a-Al2O3 (7.2 F/nm²), C atom (bonded to H and 2 C; one of 5 alike) of intact adsorbed aniline, adsorption density 0.90 nm⁻²; r2SCAN ΔSCF on r2SCAN+rVV10 geometries (remark: not checked against measurements; one small patch, and a learned potential made the glass; the surface is metastable, as it has a lower form; a bond of the surface opens); carbon 1s core-level binding-energy shift relative to C bonded to H and 2 C in gaseous aniline, a mean over 5 such atoms: 0.98 eV; initial-state part of the C 1s shift (relative to C bonded to H and 2 C in gaseous aniline, a mean over 5 such atoms): 1.63 eV; final-state (screening) part of the C 1s shift (relative to C bonded to H and 2 C in gaseous aniline, a mean over 5 such atoms): -0.65 eV
hydroxylated monoclinic HfO2(-111) surface (2.3 terminal OH/nm², 2.3 bridging OH/nm²), C atom (in C4H11O3Si; bonded to 2 H, O and C; one of 2 alike) of the adsorbed product of the step O-Si(OEt)3* + H2O → O-Si(OH)(OEt)2* + EtOH (earlier: Si(OEt)4 binds at O-H and loses OEt as EtOH), adsorption density 0.76 nm⁻²; PBEsol ΔSCF on r2SCAN+rVV10 geometries (remark: not checked against measurements; the product may have lower forms); C 1s core-level shift (CLS) vs. gas-phase TEOS C bonded to 2 H, O and C: -0.83 eV